When In$_{2}$NbVO$_{8}$ (indium niobium vanadium oxide) [I-4, No. 82] is calculated with MACE-MPA-0 (machine-learned potential) (remark: doubtful: the cell and its end members may not have kept one structure), the E$_{mix}$ (ref. InVO$_{4}$ and InNbO$_{4}$, both I41/a) is -6.597 meV per atom.